First-principles data

Task: estimate the RPBE at r²SCAN's lattice result for the P–H complex (P_N–H_i) in wurtzite gallium mononitride (P63mc) (charge +1, Cs symmetry) (remark: the structure may be metastable in r2SCAN).
Answer: H-N bond distance at the defect site 1.029 Å